Simulation summary

Crystal & Space group & Case & Theory & Remark & Defect formation energy [eV] \\
\hline
luzonite-type GaIn$_3$As$_4$ & P$\bar{4}$3m, no. 215 & neutral vacant In site (Va$_{In}$), pure-element reservoirs, 32-atom supercell & PBE & doubtful: it includes the strain energy of another functional's geometry & 2.06 \\
ε-ditungsten carbide & - & neutral W self-interstitial (W$_{i}$), 27-atom supercell, C-rich conditions & r²SCAN & - & 6.85 \\
monoclinic Si$_5$GeN$_8$ & Pm, no. 6 & neutral vacant N site (Va$_{N}$) (site 2 of 8), pure-element reservoirs, 28-atom supercell & PBEsol+D3(BJ) & doubtful: it includes the strain energy of another functional's geometry & 5.27 \\
TiPt7Si8 & Pm & neutral Ti-on-Pt antisite (site 3 of 7), 32-atom cell, from the pure elements & PBEsol & - & 0.43 \\
rhombohedral ZrHf$_2$Se$_6$ & R$\bar{3}$, no. 148 & neutral vacant Hf site (Va$_{Hf}$), pure-element reservoirs, 36-atom supercell & PBE & doubtful: it includes the strain energy of another functional's geometry & 6.97 \\
monoclinic NiRuSi & Pm, no. 6 & neutral antisite Si on the Ru sublattice (Si$_{Ru}$) (site 1 of 4), pure-element reservoirs, 24-atom supercell & r²SCAN & doubtful: it includes the strain energy of another functional's geometry & 0.52 \\
ZrSn2S6 & - & neutral Sn vacancy in a sheet, 27-atom cell, from the pure elements & r²SCAN & - & 3.47 \\
orthorhombic AlGa$_3$P$_4$ & Pmm2, no. 25 & neutral vacant Ga site (Va$_{Ga}$) (site 2 of 2), pure-element reservoirs, 32-atom supercell & PBE+D3(BJ) & doubtful: it includes the strain energy of another functional's geometry & 4.61 \\
Pt2Si & I4/mmm & neutral Pt interstitial, 24-atom cell, Pt-rich & PBEsol & - & 2.33 \\
monoclinic Nb$_6$BC$_3$ & C2, no. 5 & neutral antisite B on the C sublattice (B$_{C}$) (next to 1 C and 8 Nb), pure-element reservoirs, 30-atom supercell & r²SCAN+D3(BJ) & - & -1.17 \\
monoclinic Mg$_2$GeSiN$_4$ & Pc, no. 7 & neutral vacant Si site (Va$_{Si}$), pure-element reservoirs, 32-atom supercell & PBEsol+D3(BJ) & doubtful: it includes the strain energy of another functional's geometry & 12.20 \\
tetragonal Ga$_3$PtY & I$\bar{4}$m2, no. 119 & neutral vacant Pt site (Va$_{Pt}$), pure-element reservoirs, 25-atom supercell & PET-MAD-S 1.6 (machine-learned potential) & - & 1.90 \\
trigonal W$_2$Nb$_2$Se$_5$Te$_3$ & P3m1, no. 156 & neutral vacant Se site (Va$_{Se}$) (site 5 of 5), pure-element reservoirs, 36-atom supercell & TPSS & doubtful: it includes the strain energy of another functional's geometry & 2.68 \\
L12 Ir$_3$V & - & neutral interstitial H (H$_{i}$), 32-atom supercell, V-rich conditions & PBEsol & - & 0.44 \\
rhombohedral Sb2Te3 & R-3m & neutral Sb vacancy, under +2% of biaxial strain in the (0001) plane, 35-atom cell, Te-rich & PBE+D3(BJ) & - & 1.40 \\
monoclinic Pt$_2$SrBaSb$_6$ & C2, no. 5 & neutral vacant Sb site (Va$_{Sb}$) (site 2 of 3), pure-element reservoirs, 30-atom supercell & PET-OMAD-S (machine-learned potential) & - & 0.74 \\
tetragonal Sc$_2$LaS$_4$I & P4/mmm, no. 123 & neutral vacant Sc site (Va$_{Sc}$), pure-element reservoirs, 32-atom supercell & r²SCAN & - & 8.25 \\
monoclinic Ga$_6$NbTa & C2/m, no. 12 & neutral vacant Ga site (Va$_{Ga}$) (next to 8 Ga, 3 Nb and 1 Ta), pure-element reservoirs, 24-atom supercell & PW91 & doubtful: it includes the strain energy of another functional's geometry & 0.97 \\
orthorhombic MoW$_3$Si$_8$ & Cmmm, no. 65 & neutral vacant W site (Va$_{W}$) (site 2 of 2), pure-element reservoirs, 36-atom supercell & PBE & - & 3.05 \\
orthorhombic Ni$_3$CoSi$_8$ & Pmmm, no. 47 & neutral antisite Ni on the Si sublattice (Ni$_{Si}$) (next to 4 Ni), pure-element reservoirs, 24-atom supercell & PBE & doubtful: it includes the strain energy of another functional's geometry & -0.04 \\
HfTaC2 & P4/mmm & neutral Hf-on-Ta antisite, 32-atom cell, from the pure elements & rev-vdW-DF2 & doubtful: it includes the strain energy of another functional's geometry & -0.93 \\
tetragonal ReTi$_2$B$_2$ & P4/mbm, no. 127 & neutral B self-interstitial (B$_{i}$), pure-element reservoirs, 30-atom supercell & optB88-vdW & doubtful: it includes the strain energy of another functional's geometry & 2.80 \\
Al2NP & Cm & neutral Al-on-P antisite, under -2.25% of biaxial strain in the (10-10) plane (on the ordered crystal's own axes), 32-atom cell, from the pure elements & LDA & doubtful: it includes the strain energy of another functional's geometry & 1.98 \\
trigonal MoWS$_4$ & P$\bar{3}$m1, no. 164 & neutral antisite S on the Mo sublattice (S$_{Mo}$), pure-element reservoirs, 48-atom supercell & PBE+D3(BJ) & - & 5.89 \\
monoclinic Mo$_2$Sn$_2$S$_7$Se & Pm, no. 6 & neutral vacant Sn site (Va$_{Sn}$) (next to 6 S), pure-element reservoirs, 24-atom supercell & vdW-DF-cx & doubtful: it includes the strain energy of another functional's geometry & 1.78 \\
trigonal In$_4$Se$_3$S & P3m1, no. 156 & neutral antisite S on the Se sublattice (S$_{Se}$) (site 3 of 3), pure-element reservoirs, 32-atom supercell & PBE+D4 & doubtful: it includes the strain energy of another functional's geometry & -0.25 \\
rhombohedral InSc$_4$N$_5$ & R$\bar{3}$m, no. 166 & neutral antisite In on the Sc sublattice (In$_{Sc}$) (site 2 of 2), pure-element reservoirs, 30-atom supercell & LDA & doubtful: it includes the strain energy of another functional's geometry & 4.55 \\
triclinic NbTa$_5$C$_3$ & P1, no. 1 & neutral antisite Nb on the C sublattice (Nb$_{C}$) (next to 1 Nb and 5 Ta), pure-element reservoirs, 36-atom supercell & PBEsol & - & 8.96 \\
hexagonal Ga$_2$InP$_3$ & P6$_3$mc, no. 186 & neutral antisite In on the Ga sublattice (In$_{Ga}$) (site 2 of 2), pure-element reservoirs, 36-atom supercell & AM05 & doubtful: it includes the strain energy of another functional's geometry & 0.33 \\
rhombohedral alite (tricalcium silicate) & - & neutral vacant O site (Va$_{O}$) (site 2 of 9), pure-element reservoirs, 27-atom supercell & revPBE & doubtful: it includes the strain energy of another functional's geometry & 5.35 \\
HfSSe & - & neutral vacant Hf site (Va$_{Hf}$) in a sheet, pure-element reservoirs, 36-atom supercell & PBE & - & 7.64 \\
orthorhombic Pd$_2$BaCTe & Pmm2, no. 25 & neutral vacant C site (Va$_{C}$), pure-element reservoirs, 30-atom supercell & PET-OMat-S (machine-learned potential) & - & -2.19 \\